[DFT-r2SCAN] a-InGaZnO4 model prepared by cooling at 3 K/ps, Ga atom (bonded to 5 O; 2.83 Å from the defect) at interstitial H (charge -1; as a hydroxyl; nearest metals In at 2.3 Å, Ga at 2.5 Å, In at 2.5 Å, Ga at 2.8 Å and Zn at 3.0 Å) (remark: not checked against measurements; a learned potential made the glass; metals trap two of the electrons, and in HSE06 such forms are almost never as stable as charge +1; without the cell's charged background, about 0.2 eV higher per unit of positive charge; with the core hole its sign may differ): initial-state gallium 1s core-electron binding energy minus its mean value in the film without defects = 0.29 eV, initial-state Ga 1s core-level shift (CLS) from the same atom's binding energy in the pristine structure = 0.13 eV